crystal & symmetry & system & functional & remark & result \\
\hline
reaction Al(CH3CH(CH2)CH3)2(hfac)* → Al(CH3CH(CH2)CH3)(hfac)* + CH3CH(CH2)CH3* on Al/Cu-terminated θ-CuAl2(101) & - & hfac: hexafluoroacetylacetonate & harmonic transition-state theory on r²SCAN+rVV10//rev-vdW-DF2 & the same calculation in rev-vdW-DF2 missed its lab check on barriers; the barrier may be far too high, as the top wasn't joined to the reactant; no saddle, as the path falls straight to the products; further bonds break past the saddle & log10 of the reverse rate constant in s⁻¹ at 300 °C, per site at unit coverages 4.0; log10 of the reaction probability per incident gas molecule at 300 °C 0.0 \\
monoclinic ZrO$_{2}$ & P2$_{1}$/c, no. 14 & substitutional Ir on the Zr site (Ir$_{\mathrm{Zr}}$), charge +1, spin 1, about C1 symmetry, nucleus: Ir with 6 O at 1.85 to 2.05 Å, part of the defect and with the most spin & HSE06 hybrid DFT & transition-metal guests' couplings missed their lab check; the ground state is unsure; much of the isotropic part may be the PAW potential's error; the PAW potential made test molecules' isotropic parts too large; the orbital term is left out, and may be large; the isotropic part lacks core polarization; in a test radical the isotropic part was over 25% off the all-electron value & ¹⁹³Ir A-tensor principal component of least magnitude -52.5 MHz; iridium-193 hyperfine tensor eigenvalue with the second-largest absolute value -86.5 MHz; largest-magnitude principal value of the ¹⁹³Ir hyperfine tensor -89.5 MHz \\
amorphous indium gallium zinc oxide with an atomic ratio of In:Ga:Zn = 3:2:1 & - & O atom (bonded to 2 Ga and 1 Zn at 1.86 to 1.99 Å), quenched, defect-free, sample ID 8 & HSE06 on r²SCAN geometries & such values missed their lab check; a learned potential made the glass & ¹⁷O quadrupolar coupling constant C_Q 5.84 MHz \\
gallium zinc oxide (amorphous, 1 Ga per 2 Zn) & - & H atom (neighbours Zn at 1.67 Å (which has 3 O), Zn at 1.68 Å (3 O); nearest O at 2.59 and 2.68 Å) at an O vacancy with one H 2.1 Å away (charge 0; as H on metal; the missing O was bonded to 1 Ga and 3 Zn; the metals nearest to the vacant site are Ga at 1.7 Å, Zn at 2.1 Å, Zn at 2.4 Å, Zn at 2.4 Å and Zn at 3.3 Å) & HSE06 on r²SCAN geometries & not checked against measurements; a learned potential made the glass; it may ionize in a larger cell; this form is never the stable one in HSE06 & ¹H isotropic hyperfine parameter a 13.5 MHz; principal value of A(¹H) with the smallest magnitude 11.2 MHz; ¹H hyperfine coupling tensor principal component (intermediate in magnitude) 11.4 MHz; principal hyperfine parameter A$_{ii}$ of ¹H (largest in magnitude) 17.7 MHz \\
hexagonal La$_{2}$O$_{3}$ & - & substitutional N on the O site adjacent to substitutional Si on the La site (N$_{\mathrm{O}}$–Si$_{\mathrm{La}}$), charge 0, at a 4-fold site of O, C1 but nearly Cs symmetry, atom: the defect's N, with 1 Si, 3 La and 3 O as neighbours & r2SCAN meta-GGA & - & largest principal self-force constant with all other atoms frozen 29.4 eV/Å²; middle eigenvalue of the on-site force-constant matrix with all other atoms held fixed 8.18 eV/Å²; smallest eigenvalue of the on-site force-constant matrix with all other atoms held fixed 6.88 eV/Å² \\
Sb_5 cluster on Ru(0001) fully covered with H occupying the fcc hollow sites & - & putative global minimum, unreacted with the surface & r²SCAN+rVV10 & this method missed its lab check; includes the adatoms' reaction with the surface's H; a larger cell may hold a lower, longer shape & island binding energy per atom with respect to well-separated adatoms (> 0 if bound) -0.18 eV; adatom detachment energy (one atom, final state an isolated adatom) -0.33 eV \\
ALD surface step TiF* + H* → Ti* + HF* on the Si/Ti-terminated Ti$_{5}$Si$_{3}$(0001) slab & - & - & rev-vdW-DF2 & this method puts whole depositions too far uphill; the program warned about an electronic state & ΔE$_{r}$ (each adsorbed species calculated separately) 3.10 eV \\
reaction Ru(chd)(CO)3* → Ru(cyclo[CH2CHCHCHCHCH])(CO)3* + H* on Al-terminated RuAl(100) precovered with 16.1 H per nm² & - & 1.61 nm² cell, chd: 1,3-cyclohexadiene & rev-vdW-DF2 & - & d$_{TS}$(C-H), breaking bond 1.93 Å; absolute value of the transition-state imaginary frequency, frozen slab 153 1/cm; q$_{ads}$(TS), net Bader charge -1.82 e; E$_{ZPE}$(TS) − E$_{ZPE}$(IS) -0.13 eV \\
wurtzite ZnO & P63mc & Au on Zn's site, in its lowest form at each charge & HSE06 hybrid DFT & not checked against measurements & shift of the defect formation energy on -1.5% hydrostatic volume change, q = +1, Fermi level pinned at the valence band maximum 165 meV; shift of the defect formation energy on +1.5% hydrostatic volume change, q = +1, Fermi level pinned at the valence band maximum -166 meV; formation energy at -2% (001) biaxial strain relative to the unstrained crystal, charge state +1, Fermi level at the valence band maximum 466 meV; formation energy at +2% (001) biaxial strain relative to the unstrained crystal, charge state +1, Fermi level at the valence band maximum -475 meV; formation enthalpy change of the defect in charge state +1 with uniaxial loading along [100] to -1% strain, preferred orientation, Fermi energy at the valence-band edge 57 meV; formation enthalpy change of the defect in charge state +1 with uniaxial loading along [100] to +1% strain, preferred orientation, Fermi energy at the valence-band edge -99 meV \\
aqueous conversion of [Co(C7H6N2)(OH)(H2O)3]⁺ (trigonal bipyramidal, quartet, ligand bound by 1 ring N, protonated at ring N) to [Co(C7H5N2)(H2O)5]⁺ (octahedral, quartet, ligand bound by 1 ring N) & - & balanced by liquid water; ligand, in any protonation state: benzimidazole & ωB97M-V/SMD//B3LYP-D4 with no outer waters & not checked against measurements & ΔG⦵ at 25 °C 3.1 kJ/mol \\
the reaction Hf(N(CH3)2)3(NH3)(Cp)* → Hf(N(CH3)2)3(NH2)(Cp)* + H* on Hf/N-terminated HfN(100) & - & - & rev-vdW-DF2 & this method puts whole depositions too far uphill & ΔE$_{r}$ (each adsorbed species calculated separately) -1.59 eV \\
H-terminated Si(001)-(2×1) & - & neutral Ga atom on Si's site, simulation box cross-sectional area: 2.36 nm2 & rev-vdW-DF2//r²SCAN+rVV10 & r2SCAN+rVV10 missed its lab check; a state is metallic, and so sensitive to the k-mesh & segregation energy from the ninth atomic layer to the top atomic layer (negative if favourable) 0.10 eV; surface segregation energy from the 9th to the 2nd atomic layer, negative if favored 0.05 eV; third-layer between-row segregation energy relative to the ninth layer, negative if favourable -0.14 eV; segregation energy L9 → L3 (under a dimer row), negative if segregation is favoured 0.20 eV; energy to move the atom from the ninth to the fourth atomic layer in the trough between dimer rows, negative if favourable -0.07 eV; segregation energy from the ninth atomic layer to the fourth atomic layer (under a dimer row), negative if favorable 0.15 eV \\